Calculated properties

With DFT (PBEsol), we obtain for BaSrZrPbO6 (Pmmm, orthorhombic) (remark: doubtful) a hole mass (harmonic mean over directions) of 1.159 m_e.

With DFT (PBEsol), we obtain for SnSi3C2Ge2 (Pm, monoclinic) (at 5 gigapascals) a density of states within about 0.2 eV of the Fermi level of 0.231 states/eV per atom.

Calculations on CaMgPCl (R3m) with PBE+D3(BJ) (remark: doubtful) yield a mean electron mass of 0.52 electron masses.

With DFT (PBE), we obtain for PbHgS2 (P3m1, trigonal) an energy of formation of -0.23 eV per atom.